Computed values

HSE06 on r2SCAN geometries run on low-density non-crystalline InGaZnO4 (mass density 5.24 g/cm³), O atom (bonded to 1 Ga and 2 Zn; to 1 In and 2 Zn without the defect; 2.41 Å from the defect) at an O vacancy (charge +2; the missing O was bonded to 2 Ga and 1 Zn; nearest metals Ga at 1.8 Å, Ga at 2.0 Å, Zn at 2.3 Å, Zn at 3.0 Å and Zn at 3.7 Å) (remark: such values missed their lab check; a learned potential made the glass; includes a lasting rearrangement of the glass) finished: ¹⁷O C_Q = 4.57 MHz
HSE06 on r2SCAN geometries run on In2O3 in the amorphous state, O atom (bonded to 3 In at 2.09 to 2.25 Å), undefected host, quenched structure no. 1 (remark: such values missed their lab check; a learned potential made the glass) finished: ¹⁷O C_Q = 5.24 MHz
r²SCAN run on In-Ga-Zn oxide (amorphous, 5:1:3 metal atomic ratio), O atom (bonded to 1 Ga and 2 Zn; 3.10 Å from the defect) at interstitial H (charge -1; as H on metal; nearest metals Zn at 1.6 Å, Zn at 1.7 Å, Zn at 2.9 Å, In at 2.9 Å and Ga at 3.0 Å) (remark: such values missed their lab check; a learned potential made the glass; usually not the lowest form at this charge; the sign means little, as η is near 1) finished: ¹⁷O C_Q = 5.01 MHz, EFG asymmetry parameter η = 0.90
LAK on r2SCAN geometries run on In-Ga-Zn oxide (amorphous, 4:2:3 metal atomic ratio), O atom (bonded to 2 In, 1 Ga and 1 Zn; 3.28 Å from the defect) at interstitial H (charge -1; as a hydroxyl; nearest metals In at 2.3 Å, Zn at 2.5 Å, In at 2.6 Å, Zn at 2.8 Å and In at 2.9 Å) (remark: such values missed their lab check; a learned potential made the glass; metals trap two of the electrons, and in HSE06 such forms are almost never as stable as charge +1; includes a lasting rearrangement of the glass; the sign means little, as η is near 1) finished: ¹⁷O C_Q = -1.98 MHz